First-principles data

We ran r²SCAN on neutral Sr_Ca (next to 2 Ba and 6 Sr) in Ba2Sr2Ca3 in R-3m (calculated in a cell of 28 atoms) and found that its density of states within about 0.4 eV of the Fermi level is 1.383 states/eV per atom.
We ran r²SCAN on AuAsTe in P-1 and found that its density of states within about 0.4 eV of the Fermi level is 0.341 states/eV per atom.
We ran HISS on Sc3RuGa2Al3 in P31m and found that its density of states within about 0.4 eV of the Fermi level is 0.377 states/eV per atom.
When neutral V_Bi in HfZrBi in I4mm (calculated in a cell of 27 atoms) is calculated with optB88-vdW, the density of states within about 0.4 eV of the Fermi level is 0.885 states/eV per atom.
We ran PBEsol on Ir_Pt (site 3 of 4) in Mg2RuPt9 in P4/mmm (on 1 of 18 sublattice sites) and found that its density of states within about 0.4 eV of the Fermi level is 0.949 states/eV per atom.
When Pb substituting for Sn in Rh7Sn in Fm-3m (1 in 4) is calculated with r2SCAN+SOC, the density of states within about 0.4 eV of the Fermi level is 1.056 states/eV per atom.
When NbV4Pt5 in P4/mmm is calculated with WC, the density of states within about 0.4 eV of the Fermi level is 0.818 states/eV per atom.
We ran MGGAC on a neutral Y vacancy in YMnSi in Pnma (24-atom cell) and found that its density of states within about 0.4 eV of the Fermi level is 0.549 states/eV per atom, its spin polarisation near the Fermi level is 4.84 %, its net spin moment of the cell is 0.569 μB and its largest spin moment on one atom is 4.005 μB.
We ran BLYP on a neutral Pd vacancy (next to 2 Al and 10 Pd) in Pd7Al in Fm-3m (32-atom cell) and found that its density of states within about 0.4 eV of the Fermi level is 1.117 states/eV per atom.
When P_S (next to 3 Ti) in TiMoS2Se2 in P3m1 (on 1 of 8 sublattice sites) is calculated with rVV10, the density of states within about 0.4 eV of the Fermi level is 0.282 states/eV per atom.
We ran HSE06 on Ru6CuIr2Co6 in Cm (remark: not the ground state) and found that its density of states within about 0.4 eV of the Fermi level is 0.533 states/eV per atom, its spin polarisation near the Fermi level is -5.52 % and its largest spin moment on one atom is 2.187 μB.
When neutral V_Zn in RhCoZnAl in F-43m (calculated in a cell of 32 atoms) is calculated with AM05, the density of states within about 0.4 eV of the Fermi level is 0.906 states/eV per atom.